According to r²SCAN, the Ni-Be-Al compound NiBe2Al4 (space group No. 63) has a maximum phonon frequency ω_max at the Gamma point (no NAC) of 531 cm⁻¹, a lowest optical phonon frequency of 77 cm⁻¹ and a root mean square phonon frequency ω_rms of 320 cm⁻¹.